Calculated properties

tetragonal Rb2MnI4 (space group I4/mmm), biaxial ε_∥ = -0.75%, (001) plane by DFT-PBEsol -> total magnetic moment per atom 0.00 μB/atom
cubic NaTl2AlF6 (space group Fm-3m) by DD-RSH-CAM+SOC -> computed bandgap 7.24 eV
orthorhombic ScSbO4 (space group Cmmm) by mBJ -> electron effective mass m* 0.44 m0
tetragonal Sn2PbSi (space group I-42d) by DFT (r2SCAN) -> V/N 32.3 A^3/atom
tetragonal Hf2Si (space group I4/mcm), +2.4% equibiaxial strain in (001), other strain components zero by PET-OMAD-S (machine-learned potential) (remark: without LO-TO splitting) -> top zone-centre optical mode 312 1/cm
zincblende MgS by PBEsol+D3(BJ) -> computed bandgap 3.46 eV
cubic NiIn2 (space group Fm-3m) by DFT-PBEsol -> compression modulus 93 GPa
monoclinic Ga3AlN3As (space group Pm), biaxial ε_∥ = -2.4%, (001) plane by LAK -> mean density of states in a window of roughly ±0.2 eV centred on E_F 0.045 states/eV per atom
cubic Co3CuN (space group Pm-3m) by DFT (r2SCAN) -> V/N 10.3 A^3/atom
tetragonal ordered Mg0.4Hg0.2Zn0.4Se (space group I-4m2), at 1 GPa by DFT (r2SCAN) -> lattice parameter a 4.119 Å, lattice parameter c 29.44 Å, mass per unit volume 5.151 g/cm³, mean nearest-neighbour (NN) spacing 2.505 Å, distance from mercury to the closest atom in its first coordination shell 2.645 Å, longest Hg bond length in the first coordination shell 2.645 Å
tetragonal Li2O (space group P42/mnm), biaxial ε_∥ = +2%, (001) plane by DFT (LDA) -> total energy per atom referenced to zero strain 3.085 meV atom⁻¹, direction-averaged in-plane stress σ_ip (positive for tension) 2.667 GPa
ZrTa2C (space group Cmmm), +2% biaxial strain in the (001) plane by PET-OMat-S (machine-learned potential) -> V/N 16.9 A^3/atom